Calculated properties

At the r2SCAN+rVV10 level, TlHSe (space group I4mm) shows a formation energy of -0.15 eV per atom.

According to rVV10, Bi2Sb2S2Te3Se (space group Cm) has a formation energy of -0.24 eV per atom.

According to rigid-ion Morse (force field), SiGeO<sub>4</sub> (space group Cc) ((001) biaxial strain, ε = +0.8%) (remark: doubtful) has a V/N of 19.0 Å³ per atom.

According to optB88-vdW, WMoPt<sub>4</sub> (space group P4/mmm) has an elastic stiffness coefficient c<sub>33</sub> of 400.0 GPa, an elastic stiffness coefficient c<sub>44</sub> of 101.8 GPa, a Voigt-Reuss-Hill Poisson ratio ν<sub>VRH</sub> of 0.314, a longitudinal wave velocity of the polycrystalline aggregate of 4.656 km/s, a v<sub>t</sub> (polycrystal) of 2.423 km/s and a θ<sub>D</sub> from the mean sound velocity of 322.9 K.